Calculations on Hf3WO8 (100) (space group Cmmm, no. 65) (6.8 Å film) with LDA (remark: doubtful: it includes the strain energy of another functional's geometry) yield a surface energy of 1.23 J/m².